DFT results

Q: What does SevenNet-0 (machine-learned potential) give for TaSbRh6 (space group P4/mmm) (1 + 1 superlattice)?
A: The bulk modulus is 245 GPa.

Task: estimate the DFT-HSE06 result for AlNiPdPt (space group Pmmm).
Answer: N(E) within ~0.4 eV of E$_F$ 0.200 states/eV per atom, spin polarization P close to the Fermi level -18.43 % and highest spin magnetic moment among all atomic sites 0.928 μB

Task: estimate the mTASK result for NaPoSeS (space group P2/c) (2/2 superlattice).
Answer: calculated energy band gap 0.00 eV

Q: What does DFT-r2SCAN give for Pd$_2$Te (space group P6$_3$/mmc)?
A: The N(E) within ~0.4 eV of E$_F$ is 0.522 states/eV per atom, the Voigt–Reuss–Hill shear modulus is 27.50 GPa, the E$_{Hill}$ is 76.59 GPa, the elastic stiffness coefficient c$_{11}$ is 144.9 GPa, the elastic stiffness coefficient c$_{12}$ is 112.8 GPa and the elastic stiffness coefficient c$_{13}$ is 101.7 GPa.

Q: What does MS-B86bl give for Al$_4$Ru$_6$WTi (space group Pmmm) (1/1 superlattice) (remark: doubtful: it includes the strain energy of another functional's geometry)?
A: The formation energy per atom is -0.67 eV/atom.

Q: What does WC give for GaPtLaN (space group P4/nmm)?
A: The N(E) within ~0.4 eV of E$_F$ is 0.332 states/eV per atom.

Q: What does SevenNet-0 (machine-learned potential) give for NiGe$_2$ (space group Fm$\bar{3}$m)?
A: The formation energy per atom is -0.22 eV/atom.

Task: estimate the MACE-MPA-0 (machine-learned potential) result for GaAlNp (space group P6/mmm) (1/1 superlattice).
Answer: formation energy per atom -0.17 eV/atom

Task: estimate the OFR2 result for Sc2NiPd (space group P4/mmm) (2 + 2 superlattice) (remark: doubtful: it includes the strain energy of another functional's geometry).
Answer: formation energy per atom -0.68 eV/atom

Task: estimate the DFT-PBEsol result for Ca6SeTeS4 (space group C2).
Answer: formation energy per atom -2.05 eV/atom

Q: What does DFT-r2SCAN give for GaAlN$_2$ (space group R3m) (1/1 superlattice)?
A: The Debye temperature (elastic) is 755.1 K.

Q: What does DFT-r2SCAN give for RhIrGe$_2$ (space group P2$_1$/c) (2/2 superlattice)?
A: The avg. distance from Ir to its 10 NNs is 2.719 angstrom and the avg. distance from Rh to its 10 NNs is 2.710 angstrom.